Calculated properties

ZrSi5C6 (P3m1, trigonal)
functional: WC
remark: doubtful
hole effective mass mh* harmonically averaged over directions: 0.562 m₀

GaTlSeTe (Fmmm, orthorhombic)
functional: PBEsol
remark: doubtful: the gap is so narrow that the bands may be inverted
hole effective mass mh* harmonically averaged over directions: 0.364 m₀